rev-vdW-DF2//r²SCAN+rVV10 gives hydroxylated α-Al2O3(1-102), with 4.1 terminal OH and 4.1 bridging OH per nm², after replacing 5.8 OH per nm² by Br (A = 1.22 nm² per surface cell) (remark: a rebuilt layer, which a real surface needn't reach; the starting surface has a lower form) a shift of the vacuum level from the unmodified surface (against the potential deep in the slab) of 2.06 eV.

HSE06//r²SCAN+rVV10 predicts that H-passivated Ge(111) (one H per top Ge atom) in which 4.8 H/nm² have been swapped for F (A = 1.25 nm² per surface cell) (remark: r2SCAN+rVV10 missed its lab check on level shifts) has a shift of the vacuum level from the unmodified surface (against the potential deep in the slab) of 1.95 eV.